Calculated properties

With BEEF-vdW, we obtain for Ag2HgS3SeSi [#8] a hole mass (harmonic mean over directions) of 1.054 m_e.
With TASK, we obtain for Al2S3 [#44] a hole mass (harmonic mean over directions) of 1.165 m_e.
Calculations on benzene I (C6H6) (+2.25% biaxial strain in (010), no Poisson relaxation) with r2SCAN+rVV10 yield a hole mass (harmonic mean over directions) of 2.471 m_e.
Calculations on CuCd2GaS4 [I-42m] (-1% uniaxial strain along [001]) with r2SCAN yield a hole mass (harmonic mean over directions) of 0.696 m_e, an energy relative to the unstrained cell of 0.301 meV/atom and a uniaxial stress, positive in tension of -0.434 GPa.
With mTASK, we obtain for Na2NbO4Tl [#121] (+1% isotropic strain within the (110) plane) a hole mass (harmonic mean over directions) of 2.206 m_e.
With LDA, we obtain for CdSiP2 [I-42d] (-0.75% biaxial strain in the (001) plane) a hole mass (harmonic mean over directions) of 0.263 m_e. In the lab, unstrained CdSiP2 (chalcopyrite, I-42d) shows a hole mass of 0.7 m_e.
With PBEsol, we obtain for a two-dimensional structure of Ga2InSe2Te (ε_yy = +3%, other strain components zero, y in-plane and ⊥ shortest lattice vector) a hole mass (harmonic mean over directions) of 0.227 m_e, an energy relative to the unstrained cell of 5.091 meV/atom and a uniaxial stress, positive in tension of 1.682 N/m.
With TASK, we obtain for Al2Ga2NP3 [#8] (+2% isotropic strain within the (100) plane) a hole mass (harmonic mean over directions) of 0.305 m_e.
With PBEsol, we obtain for BaCuFS [#129] a hole mass (harmonic mean over directions) of 0.876 m_e.
With r2SCAN+D4, we obtain for Al5Sb3Se3 [#25] (+2.4% strain along [010], no Poisson relaxation) a hole mass (harmonic mean over directions) of 0.282 m_e.
Calculations on Al3AsPSb [#156] with PBEsol+D3(BJ) yield a hole mass (harmonic mean over directions) of 0.254 m_e.
Calculations on Mg4Sn4TeSSe6 [Cm] with PBEsol yield a hole mass (harmonic mean over directions) of 0.504 m_e.
With optB88-vdW, we obtain for NaLi2LaBi2 [P-3m1] (remark: doubtful: the gap is so narrow that the bands may be inverted) a hole mass (harmonic mean over directions) of 0.260 m_e.
Calculations on F3O3TeTl3 [#146] with AK13 (remark: doubtful) yield a hole mass (harmonic mean over directions) of 5.029 m_e.
With SG4, we obtain for AuCuNa2Se2 [#12] a hole mass (harmonic mean over directions) of 0.788 m_e.
With PBEsol, we obtain for Cd2Pb2SeTe3 [#42] (remark: doubtful) a hole mass (harmonic mean over directions) of 0.521 m_e.
With GLLB-SC, we obtain for zinc-blende TeZn (+3.38% [110]/[001] shear strain) a hole mass (harmonic mean over directions) of 0.229 m_e. When unstrained TeZn (zincblende, F-43m) is measured, the hole mass is 0.65 m_e.
Calculations on Zn4STe3 [P-43m] with TASK yield a hole mass (harmonic mean over directions) of 0.294 m_e.
With r2SCAN, we obtain for IKNiO6 [#149] (remark: doubtful) a hole mass (harmonic mean over directions) of 4.308 m_e.
Calculations on NaBiTi2O6 [Cmm2] (on the lattice of NaBiSn2O6) with mBJ yield a hole mass (harmonic mean over directions) of 0.890 m_e.
With rVV10, we obtain for C7Cl9N [#43] (remark: doubtful) a hole mass (harmonic mean over directions) of 2.822 m_e.
With PBEsol, we obtain for Ba4BiPS [#107] a hole mass (harmonic mean over directions) of 0.585 m_e.
Calculations on AlGa3O6 [#146] (+3% biaxial strain in (0001), no Poisson relaxation) with GLLB-SC (remark: doubtful) yield a hole mass (harmonic mean over directions) of 1.935 m_e.
Calculations on CdF6MgRb2 [#225] (+2% biaxial strain in (001), no Poisson relaxation) with HSE06 (remark: doubtful: two programs disagree under PBEsol) yield a hole mass (harmonic mean over directions) of 8.744 m_e.
With r2SCAN, we obtain for As2Br3Fe2N3 [#1] (remark: doubtful) a hole mass (harmonic mean over directions) of 0.964 m_e.
With HSE06, we obtain for PbTiAs2O8 [C2/m] (+4.5% biaxial strain in the (010) plane, other dimensions held) (remark: doubtful) a hole mass (harmonic mean over directions) of 2.387 m_e.
Calculations on LiBSe2 [I-42d] with EV93 yield a hole mass (harmonic mean over directions) of 0.414 m_e.
With M11-L, we obtain for As4CdSi2Zn [#82] a hole mass (harmonic mean over directions) of 0.251 m_e.
With PBEsol+D3, we obtain for Al4GaN5 [I-4] a hole mass (harmonic mean over directions) of 0.642 m_e.
Calculations on Cl6SnTl2 [#225] (-1.5% isotropic strain within the (001) plane) with LDA (remark: doubtful) yield a hole mass (harmonic mean over directions) of 1.210 m_e.
With LDA, we obtain for BiHgNaSr [#216] (-4.5% biaxial strain in (001), no Poisson relaxation) (remark: doubtful: the gap is so narrow that the bands may be inverted) a hole mass (harmonic mean over directions) of 0.140 m_e.
With BEEF-vdW, we obtain for AgLa5Se8 [#82] a hole mass (harmonic mean over directions) of 1.275 m_e.